Computed values

We ran r2SCAN+rVV10//rev-vdW-DF2 on solid W(C5H4tBu)2H2 (molecular crystal, space group P-1, 2 formula units per primitive cell, hypothetical packing copied from the Mo analogue) (remark: the same calculation in rev-vdW-DF2 missed its lab check on differences between like compounds; melting and decomposition are ignored) and found that its log10 of the vapor pressure in Pa (25 °C) is -4.2, its log10 of the vapor pressure in Pa (75 °C) is -1.1, its log10 of the vapor pressure in Pa (125 °C) is 1.1, its log10 of the vapor pressure in Pa (175 °C) is 2.9 and its sublimation temperature at a vapor pressure of 1 Torr is 425 K.

We ran PBE0-D4//rev-vdW-DF2 on solid Os(C5H4Br)(C5H5) (C5H4Br has SMILES Brc1ccc[cH-]1) (molecular solid, space group: P21/m, formula units per primitive cell: 2, packing: hypothetical, from the Ru analog) (remark: the same calculation in rev-vdW-DF2 missed its lab check on differences between like compounds; melting and decomposition are ignored; this method overstates metal-organics' vapor pressures, on average over tenfold) and found that its log10 of the vapor pressure in Pa (25 °C) is 0.0, its log10 of the vapor pressure in Pa (50 °C) is 1.2, its log10 of the vapor pressure in Pa (100 °C) is 3.2, its log10 of the vapor pressure in Pa (150 °C) is 4.6 and its sublimation temperature at a vapor pressure of 1 Torr is 344 K.

We ran PBE0-D4//rev-vdW-DF2 on solid Fe(tmeda)(hfac)2 (molecular crystal, SG C2/c, 2 f.u./primitive cell) (remark: the same calculation in rev-vdW-DF2 missed its lab check on differences between like compounds; melting and decomposition are ignored; this method overstates metal-organics' vapor pressures, on average over tenfold; a very soft mode may overstate the entropy and pressure) and found that its log10 of the vapor pressure in Pa (25 °C) is 1.9, its log10 of the vapor pressure in Pa (50 °C) is 3.2, its log10 of the vapor pressure in Pa (100 °C) is 5.3, its log10 of the vapor pressure in Pa (150 °C) is 6.9 and its sublimation temperature at a vapor pressure of 1 Torr is 303 K.

When solid Mn(C4H11NO)(acac)2 (C4H11NO has SMILES CN(C)CCO) (molecular crystal, space group P-1, 2 formula units per primitive cell) is calculated with rev-vdW-DF2 (remark: this method missed its lab check on differences between like compounds; melting and decomposition are ignored; this method overstates metal-organics' vapor pressures, on average over tenfold; this functional's sublimation energies depend on the pseudopotentials), the log10 of the vapor pressure in Pa (25 °C) is -6.9, the log10 of the vapor pressure in Pa (125 °C) is -0.4, the log10 of the vapor pressure in Pa (175 °C) is 1.8, the log10 of the vapor pressure in Pa (225 °C) is 3.5 and the sublimation temperature at a vapor pressure of 1 Torr is 457 K.

When solid Pt(cod)(Me)Br (P212121 molecular crystal, primitive cell of 4 formula units) is calculated with r2SCAN+rVV10//rev-vdW-DF2 (remark: the same calculation in rev-vdW-DF2 missed its lab check on differences between like compounds; melting and decomposition are ignored), the log10 of the vapor pressure in Pa (25 °C) is -4.6, the log10 of the vapor pressure in Pa (125 °C) is 0.3, the log10 of the vapor pressure in Pa (175 °C) is 2.0, the log10 of the vapor pressure in Pa (225 °C) is 3.3 and the sublimation temperature at a vapor pressure of 1 Torr is 453 K.

We ran r2SCAN-D4//rev-vdW-DF2 on solid Pb2(hmds)2(OiPr)2 (molecular crystal, space group P-1, Z = 1 in the primitive cell) (remark: the same calculation in rev-vdW-DF2 missed its lab check on differences between like compounds; melting and decomposition are ignored; this method overstates metal-organics' vapor pressures, on average over tenfold) and found that its log10 of the vapor pressure in Pa (25 °C) is -4.7, its log10 of the vapor pressure in Pa (150 °C) is 2.0, its log10 of the vapor pressure in Pa (200 °C) is 3.7, its log10 of the vapor pressure in Pa (250 °C) is 5.1 and its sublimation temperature at a vapor pressure of 1 Torr is 425 K.

We ran PBE0-D4//rev-vdW-DF2 on solid Cu(C5H2F7N2)2 (C5H2F7N2 has SMILES N=C(C(F)=C([NH-])C(F)(F)F)C(F)(F)F) (molecular crystal, SG P42/n, 4 f.u./primitive cell) (remark: the same calculation in rev-vdW-DF2 missed its lab check on differences between like compounds; melting and decomposition are ignored; this method overstates metal-organics' vapor pressures, on average over tenfold) and found that its log10 of the vapor pressure in Pa (25 °C) is -1.7, its log10 of the vapor pressure in Pa (75 °C) is 0.9, its log10 of the vapor pressure in Pa (125 °C) is 2.8, its log10 of the vapor pressure in Pa (175 °C) is 4.3 and its sublimation temperature at a vapor pressure of 1 Torr is 378 K.

When VF₅ in the solid state (chain structure, space group Pnma, 8 formula units per primitive cell) is calculated with PBE0-D4//rev-vdW-DF2 (remark: the same calculation in rev-vdW-DF2 missed its lab check on differences between like compounds; melting and decomposition are ignored), the log10 of the vapor pressure in Pa (-175 °C) is -4.3, the log10 of the vapor pressure in Pa (-125 °C) is 2.1, the log10 of the vapor pressure in Pa (-75 °C) is 5.3, the log10 of the vapor pressure in Pa (25 °C) is 8.3 and the sublimation temperature at a vapor pressure of 1 Torr is 148 K.

When solid La(thd)3(bipy) (molecular solid, space group: P-1, formula units per primitive cell: 2, packing: hypothetical, from the Dy analog) is calculated with r2SCAN-D4//rev-vdW-DF2 (remark: the same calculation in rev-vdW-DF2 missed its lab check on differences between like compounds; melting and decomposition are ignored; this method overstates metal-organics' vapor pressures, on average over tenfold; a very soft mode may overstate the entropy and pressure), the log10 of the vapor pressure in Pa (25 °C) is -8.8, the log10 of the vapor pressure in Pa (175 °C) is 2.1, the log10 of the vapor pressure in Pa (225 °C) is 4.3, the log10 of the vapor pressure in Pa (275 °C) is 6.0 and the sublimation temperature at a vapor pressure of 1 Torr is 449 K.

When solid C9H27B3N6 (SMILES CN(C)B1N(C)B(N(C)C)N(C)B(N(C)C)N1C) (molecular crystal, space group P-1, 2 formula units per primitive cell) is calculated with PBE0-D4//rev-vdW-DF2 (remark: the same calculation in rev-vdW-DF2 missed its lab check on differences between like compounds; melting and decomposition are ignored), the log10 of the vapor pressure in Pa (25 °C) is 1.2, the log10 of the vapor pressure in Pa (75 °C) is 3.5, the log10 of the vapor pressure in Pa (125 °C) is 5.2, the log10 of the vapor pressure in Pa (175 °C) is 6.5 and the sublimation temperature at a vapor pressure of 1 Torr is 317 K.

We ran r2SCAN+rVV10//rev-vdW-DF2 on solid Pb(C4H10NS)2 (C4H10NS has SMILES CN(C)CC[S-]) (molecular crystal, space group P212121, 4 formula units per primitive cell, an ordered model of a disordered crystal) (remark: the same calculation in rev-vdW-DF2 missed its lab check on differences between like compounds; melting and decomposition are ignored) and found that its log10 of the vapor pressure in Pa (25 °C) is -6.2, its log10 of the vapor pressure in Pa (125 °C) is -0.5, its log10 of the vapor pressure in Pa (175 °C) is 1.3, its log10 of the vapor pressure in Pa (225 °C) is 2.8 and its sublimation temperature at a vapor pressure of 1 Torr is 474 K.

When solid Mo(C9H14N2)(CO)5 (C9H14N2 has SMILES C=CCN1[C-]=[N+](CC=C)CC1) (molecular crystal, space group P21/c, 4 formula units per primitive cell, hypothetical packing copied from the W analogue) is calculated with r2SCAN-D4//rev-vdW-DF2 (remark: the same calculation in rev-vdW-DF2 missed its lab check on differences between like compounds; melting and decomposition are ignored; this method overstates metal-organics' vapor pressures, on average over tenfold), the log10 of the vapor pressure in Pa (25 °C) is -1.3, the log10 of the vapor pressure in Pa (50 °C) is 0.2, the log10 of the vapor pressure in Pa (100 °C) is 2.7, the log10 of the vapor pressure in Pa (150 °C) is 4.6 and the sublimation temperature at a vapor pressure of 1 Torr is 360 K.

When solid Zn2(C17H32N3)2(Et)2 (C17H32N3 has SMILES CCN(CC)C(=NC1CCCCC1)[N-]C1CCCCC1) (molecular crystal, space group P-1) is calculated with r2SCAN+rVV10//rev-vdW-DF2 (remark: the same calculation in rev-vdW-DF2 missed its lab check on differences between like compounds; melting and decomposition are ignored; a very soft mode may overstate the entropy and pressure), the log10 of the vapor pressure in Pa (25 °C) is -9.4, the log10 of the vapor pressure in Pa (125 °C) is -1.8, the log10 of the vapor pressure in Pa (175 °C) is 0.7, the log10 of the vapor pressure in Pa (225 °C) is 2.7 and the sublimation temperature at a vapor pressure of 1 Torr is 482 K.

We ran r2SCAN+rVV10//rev-vdW-DF2 on solid Ni(C6H14NO)2 (C6H14NO has SMILES CN(C)C(C)(C)C[O-]) (molecular crystal, space group Pbca, 4 formula units per primitive cell) (remark: the same calculation in rev-vdW-DF2 missed its lab check on differences between like compounds; melting and decomposition are ignored) and found that its log10 of the vapor pressure in Pa (125 °C) is -0.7.

We ran PBE0-D4//rev-vdW-DF2 on solid Fe(C5H4I)(C5H5) (C5H4I has SMILES Ic1cc[cH-]c1) (molecular crystal, space group Pc, 4 formula units per primitive cell) (remark: the same calculation in rev-vdW-DF2 missed its lab check on differences between like compounds; melting and decomposition are ignored; this method overstates metal-organics' vapor pressures, on average over tenfold) and found that its log10 of the vapor pressure in Pa (25 °C) is 0.8, its log10 of the vapor pressure in Pa (75 °C) is 2.9, its log10 of the vapor pressure in Pa (125 °C) is 4.4 and its sublimation temperature at a vapor pressure of 1 Torr is 328 K.

We ran r2SCAN+rVV10//rev-vdW-DF2 on Au(PCl₃)Cl in the solid state (molecular crystal, SG P21/c, 4 f.u./primitive cell) (remark: the same calculation in rev-vdW-DF2 missed its lab check on differences between like compounds; melting and decomposition are ignored) and found that its log10 of the vapor pressure in Pa (25 °C) is -3.4, its log10 of the vapor pressure in Pa (75 °C) is -0.8, its log10 of the vapor pressure in Pa (125 °C) is 1.1, its log10 of the vapor pressure in Pa (175 °C) is 2.6 and its sublimation temperature at a vapor pressure of 1 Torr is 431 K.

When solid C3H9B3Cl9N3Si3 (SMILES Cl[Si](Cl)(Cl)CB1NB(C[Si](Cl)(Cl)Cl)NB(C[Si](Cl)(Cl)Cl)N1) (molecular crystal, SG R3c, 2 f.u./primitive cell) is calculated with PBE0-D4//rev-vdW-DF2 (remark: the same calculation in rev-vdW-DF2 missed its lab check on differences between like compounds; melting and decomposition are ignored), the log10 of the vapor pressure in Pa (25 °C) is -6.9, the log10 of the vapor pressure in Pa (150 °C) is 0.6, the log10 of the vapor pressure in Pa (200 °C) is 2.5, the log10 of the vapor pressure in Pa (250 °C) is 4.0 and the sublimation temperature at a vapor pressure of 1 Torr is 463 K.